First-principles data

Task: estimate the r2SCAN result for TiVRu (space group Cmcm).
Answer: electron occupation of the 3d subshell per titanium atom 2.9, DOS-weighted average of E − E$_F$ over occupied Ti 3d states -1.97 eV, electron occupation of the 3d subshell per vanadium atom 3.9, DOS-weighted average of E − E$_F$ over occupied V 3d states -1.78 eV, electron occupation of the 4d subshell per ruthenium atom 7.4 and DOS-weighted average of E − E$_F$ over occupied Ru 4d states -3.04 eV

Q: What does r2SCAN give for Ba$_3$Zn$_2$Ga$_3$ (space group Cmcm)?
A: The electron occupation of the 4p subshell per gallium atom is 3.1 and the DOS-weighted average of E − E$_F$ over occupied Ga 4p states is -1.64 eV.

Task: estimate the r2SCAN result for ScTi$_2$TaC$_4$ (space group I4/mmm).
Answer: electron occupation of the 3d subshell per scandium atom 1.9, electron occupation of the 3d subshell per titanium atom 2.7, electron occupation of the 5d subshell per tantalum atom 3.6, electron occupation of the 2p subshell per carbon atom 3.3 and DOS-weighted average of E − E$_F$ over occupied C 2p states -2.95 eV

Q: What does r²SCAN+rVV10 give for C6H11NO2 (space group P21/c)?
A: The electron occupation of the 2p subshell per nitrogen atom is 3.7 and the normalized first moment of the occupied N 2p projected density of states about the VBM is -4.88 eV.

Task: estimate the r²SCAN+rVV10 result for C$_{12}$H$_{20}$Cl$_2$CuN$_4$O$_{12}$ (space group P$\bar{1}$).
Answer: electron occupation of the 2p subshell per nitrogen atom 3.2, normalized first moment of the occupied N 2p projected density of states about the VBM -5.39 eV, electron occupation of the 1s subshell per hydrogen atom 0.6, normalized first moment of the occupied H 1s projected density of states about the VBM -5.29 eV, electron occupation of the 3d subshell per copper atom 9.3 and normalized first moment of the occupied Cu 3d projected density of states about the VBM -2.40 eV

Q: What does r2SCAN give for Mn$_8$Ru (space group I4/mmm)?
A: The electron occupation of the 3d subshell per manganese atom is 5.6, the DOS-weighted average of E − E$_F$ over occupied Mn 3d states is -3.12 eV, the electron occupation of the 4d subshell per ruthenium atom is 7.6 and the DOS-weighted average of E − E$_F$ over occupied Ru 4d states is -2.59 eV.

Q: What does r2SCAN give for SrAl$_2$As$_2$O$_7$ (space group R32)?
A: The electron occupation of the 2p subshell per oxygen atom is 5.1 and the normalized first moment of the occupied O 2p projected density of states about the VBM is -2.81 eV.

Task: estimate the r2SCAN result for Mg$_7$Bi (space group Fm$\bar{3}$m).
Answer: electron occupation of the 6s subshell per bismuth atom 1.9, DOS-weighted average of E − E$_F$ over occupied Bi 6s states -11.33 eV, electron occupation of the 6p subshell per bismuth atom 4.7 and DOS-weighted average of E − E$_F$ over occupied Bi 6p states -3.17 eV

Q: What does r²SCAN+rVV10 give for SrBiGaS4 (space group P21/m)?
A: The electron occupation of the 6s subshell per bismuth atom is 2.0, the normalized first moment of the occupied Bi 6s projected density of states about the VBM is -9.85 eV, the electron occupation of the 6p subshell per bismuth atom is 2.0, the electron occupation of the 4s subshell per gallium atom is 0.9, the normalized first moment of the occupied Ga 4s projected density of states about the VBM is -8.02 eV and the electron occupation of the 4p subshell per gallium atom is 1.8.

Q: What does r²SCAN+rVV10 give for La$_4$ON$_2$ (space group R$\bar{3}$m)?
A: The electron occupation of the 2p subshell per nitrogen atom is 3.9 and the DOS-weighted average of E − E$_F$ over occupied N 2p states is -3.07 eV.

Task: estimate the r²SCAN+rVV10 result for Ba$_4$GaN (space group C2/m).
Answer: electron occupation of the 5p subshell per barium atom 6.0, DOS-weighted average of E − E$_F$ over occupied Ba 5p states -14.15 eV, electron occupation of the 4s subshell per gallium atom 1.5, DOS-weighted average of E − E$_F$ over occupied Ga 4s states -5.78 eV, electron occupation of the 4p subshell per gallium atom 2.9 and DOS-weighted average of E − E$_F$ over occupied Ga 4p states -1.22 eV

Q: What does r2SCAN give for SrRuO$_3$ (space group P2$_1$/m)?
A: The electron occupation of the 4d subshell per ruthenium atom is 6.0, the normalized first moment of the occupied Ru 4d projected density of states about the VBM is -3.29 eV, the electron occupation of the 2p subshell per oxygen atom is 5.0 and the normalized first moment of the occupied O 2p projected density of states about the VBM is -3.82 eV.

Task: estimate the r²SCAN+rVV10 result for C$_{11}$H$_{12}$BrClN$_2$O$_2$ (space group P$\bar{1}$).
Answer: electron occupation of the 2p subshell per nitrogen atom 3.3, normalized first moment of the occupied N 2p projected density of states about the VBM -6.18 eV, electron occupation of the 4p subshell per bromine atom 5.0, normalized first moment of the occupied Br 4p projected density of states about the VBM -1.98 eV, electron occupation of the 3p subshell per chlorine atom 5.7 and normalized first moment of the occupied Cl 3p projected density of states about the VBM -0.80 eV

Task: estimate the r2SCAN result for LaGaAl (space group P-6m2).
Answer: electron occupation of the 4p subshell per gallium atom 2.4, DOS-weighted average of E − E$_F$ over occupied Ga 4p states -2.02 eV, electron occupation of the 3p subshell per aluminum atom 2.1 and DOS-weighted average of E − E$_F$ over occupied Al 3p states -2.25 eV

Q: What does r2SCAN give for Sc$_2$IrGe (space group P2$_1$/m)?
A: The electron occupation of the 4p subshell per germanium atom is 3.3 and the DOS-weighted average of E − E$_F$ over occupied Ge 4p states is -2.81 eV.

Q: What does r2SCAN give for Ca$_{11}$Zn$_4$In$_9$ (space group Cmmm)?
A: The electron occupation of the 3d subshell per zinc atom is 10, the DOS-weighted average of E − E$_F$ over occupied Zn 3d states is -7.41 eV, the electron occupation of the 5s subshell per indium atom is 1.5, the DOS-weighted average of E − E$_F$ over occupied In 5s states is -5.27 eV, the electron occupation of the 5p subshell per indium atom is 3.0 and the DOS-weighted average of E − E$_F$ over occupied In 5p states is -1.70 eV.